Calculated properties

We ran HSE on Sr2ErCu2GaO7 (Ima2) (remark: 4f moments left out) and found that its max abs(m) in Cu atomic spheres is 0.67 μB.
When HfV2Al4 (I4/mmm) is calculated with r²SCAN, the average net Bader charge per Hf atom is 1.19 e, the average net Bader charge per V atom is 0.32 e and the average net Bader charge per Al atom is -0.46 e.